We ran r2SCAN on a Ga atom (bonded to 5 O; 3.59 Å from the defect) at interstitial H (charge -1; as H on metal; nearest metals Zn at 1.6 Å, In at 1.9 Å, Zn at 2.9 Å, In at 3.1 Å and Ga at 3.2 Å) in melt-quenched amorphous InGaZnO4 (quench rate 270 K/ps) (remark: not checked against measurements; a learned potential made the glass; usually not the lowest form at this charge; without the cell's charged background, about 0.2 eV higher per unit of positive charge; with the core hole its sign may differ) and found that its initial-state Ga 1s core-level binding energy shift relative to the Ga average in the defect-free film is -0.34 eV and its defect-induced initial-state shift in the Ga 1s binding energy of the same atom is -0.01 eV.

When a Ga atom (bonded to 5 O; 3.71 Å from the defect) at interstitial H (charge -1; as a hydroxyl; nearest metals Ga at 2.6 Å, Ga at 2.6 Å, Ga at 2.8 Å, Ga at 2.8 Å and Ga at 2.9 Å) in Ga2O3 in the amorphous phase is calculated with r2SCAN (remark: not checked against measurements; a learned potential made the glass; metals trap two of the electrons, and in HSE06 such forms are almost never as stable as charge +1; without the cell's charged background, about 0.2 eV higher per unit of positive charge; with the core hole its sign may differ), the initial-state Ga 1s core-level binding energy shift relative to the Ga average in the defect-free film is -0.07 eV and the defect-induced initial-state shift in the Ga 1s binding energy of the same atom is -0.19 eV.

We ran r2SCAN on a Ga atom (bonded to 5 O; 3.17 Å from the defect) at an O vacancy holding one H (charge -1; as H on metal; the missing O was bonded to 3 Ga; nearest metals Ga at 1.6 Å, Ga at 1.8 Å, Ga at 2.1 Å, Ga at 3.4 Å and Ga at 3.6 Å) in amorphous oxide with a metal composition of In:Ga:Zn = 1:3:2 (remark: not checked against measurements; a learned potential made the glass; metals trap two of the electrons, and in HSE06 such forms are almost never as stable as charge +1; without the cell's charged background, about 0.2 eV higher per unit of positive charge; with the core hole its sign may differ) and found that its initial-state Ga 1s core-level binding energy shift relative to the Ga average in the defect-free film is -0.05 eV and its defect-induced initial-state shift in the Ga 1s binding energy of the same atom is -0.01 eV.